DFT results

Task: estimate the HSE03 result for a (001) slab of rock salt ScN (20.3 Å thick layer).
Answer: theoretical smallest direct gap 0.715 eV
When bulk ScN (rock-salt, Fm-3m) is measured, the smallest direct gap is 2.1 eV.

Task: estimate the DFT (PBEsol) result for the neutral vacancy (V(Cu)) in hcp Cu (space group P63/mmc, no. 194) (36 atoms per supercell).
Answer: mean outward shift of the defect site's first shell of neighbours -0.026 Å and largest shift of a host atom 0.026 Å

Q: What does hybrid DFT (HSE06) give for SnSb2Te4 (space group R-3m, no. 166)?
A: The theoretical band gap is 0.27 eV.

Q: What does DFT (PBEsol) give for ordered Ge1.5Si1.5N4 (space group C2, no. 5)?
A: The shear modulus (Hill average) is 121.2 GPa and the Young's modulus (Hill average) is 308.9 GPa.

Task: estimate the DFT (PBEsol) result for SrAl2Si2 (space group P-3m1, no. 164).
Answer: density of states within about 0.2 eV of the Fermi level 0.146 states/eV per atom

Task: estimate the r2SCAN+D3(BJ) result for a (11-20) slab of Ga2GeTe (space group R3m, no. 160) (8.3 Å thick layer) (remark: doubtful: it includes the strain energy of another functional's geometry).
Answer: surface energy 0.64 J/m2

Task: estimate the DFT (PBE) result for vanadium replacing Mo (next to 8 Al and 4 Cu) in Mo2CuAl5 (space group P4/mmm, no. 123) (12.5% V substitution).
Answer: density of states within about 0.4 eV of the Fermi level 0.240 states/eV per atom

Q: What does DFT (r2SCAN) give for Nb2WO8 (space group Cmmm, no. 65)?
A: The theoretical band gap is 1.36 eV.

Q: What does DFT (r2SCAN) give for a (11-20) slab of InGaAsSb (space group R3m, no. 160) (8.8 Å thick layer)?
A: The ionization potential is 4.95 eV.

Q: What does DFT (PBE) give for As replacing Ge (As(Ge)) (next to 1 Ge and 3 Sn) in ordered Sn0.25Ge0.75 (space group R3m, no. 160) (on 1 of 21 sublattice sites) (remark: doubtful: it includes the strain energy of another functional's geometry)?
A: The substitution energy is 0.06 eV.

Task: estimate the DFT-LDA result for the (11-20) surface of NaNbSeS (space group P-6m2) (8.5 Å film).
Answer: ionization potential 3.92 eV

Q: What does DFT-LDA give for a (11-20) slab of InGaAlAs3 (space group P3m1, no. 156) (10.3 Å thick layer) (remark: doubtful: it includes the strain energy of another functional's geometry)?
A: The surface energy is 0.73 J/m2.